First-principles data

r²SCAN+U+rVV10 shifted to the HSE06 gap gives FeThBr6 (C2/c) a refractive index at 589 nm (at 11° from c) of 1.97, a refractive index at 589 nm (at 35° from b) of 2.02 and a refractive index at 589 nm (at 36° from a) of 2.02.

r2SCAN predicts that tetragonal Nb2Ga5 (P4/mbm) has a mean interband ε2 from 800 to 2500 nm of 38.

r2SCAN gives phi-Mn3Al10 an electrons per atom (filled shells, Mn 3d) of 6.0, a band centre from the Fermi level (filled shells, Mn 3d) of -2.18 eV, an electrons per atom (filled shells, Al 3p) of 2.2 and a band centre from the Fermi level (filled shells, Al 3p) of -4.18 eV.

r2SCAN predicts that orthorhombic SrCa2Ir (Cmcm) has a bulk modulus of 28 GPa.